[DFT-LDA] Pd3Pt4Ir (No. 139), (100) facet, film thickness 5.8 Å (remark: doubtful: it includes the strain energy of another functional's geometry): γ_surf = 2.69 J/m^2
[r2SCAN meta-GGA] tetradymite-type Bi2Te2Se (R-3m), Re substituting for Bi, 1 in 14 (remark: doubtful: it includes the strain energy of another functional's geometry): substitutional energy = 2.30 eV
[r2SCAN meta-GGA] Zr6CrN7 (R-3m), neutral Zr vacancy (site 2 of 3), 42-atom cell (remark: doubtful): net spin magnetization integrated over the cell = 7.055 μ_B
[vdW-DF2] Al2CuAg3, film, in (110) orientation,, thickness ≈ 9 Å, indices referred to the ordered cell: work function Φ = 4.43 eV